First-principles data

When monoclinic CsHSe [P21/m, No. 11] is calculated with hybrid DFT (HSE06), the density is 3.357 g/cm³, the mean distance to the nearest neighbour is 2.094 Å, the lattice constant a is 5.012 Å, the lattice constant b is 5.662 Å, the lattice constant c is 7.563 Å and the β of the conventional cell is 101.1 °.
When tetragonal CdIn2GeN4 [I-42m, No. 121] is calculated with DFT (r2SCAN), the density is 6.826 g/cm³, the mean distance to the nearest neighbour is 1.992 Å, the lattice constant a is 4.970 Å, the lattice constant c is 9.273 Å and the mean distance from the Cd site to its 4 nearest neighbours is 2.277 Å.
We ran DFT (r2SCAN) on orthorhombic InGa2Zn [Pmmm, No. 47] and found that its density is 6.859 g/cm³, its mean distance to the nearest neighbour is 2.787 Å, its lattice constant a is 2.863 Å, its lattice constant b is 3.176 Å, its lattice constant c is 8.509 Å and its mean distance from the Zn site to its 12 nearest neighbours is 2.848 Å.
When rhombohedral Sr3CaRh6Mg2 [R3m, No. 160] is calculated with DFT (r2SCAN), the density is 6.816 g/cm³, the mean distance to the nearest neighbour is 2.828 Å, the lattice constant a is 5.648 Å, the lattice constant c is 25.63 Å, the mean distance from Ca to its 16 nearest neighbours is 3.254 Å and the mean distance from Sr to its 16 nearest neighbours is 3.272 Å.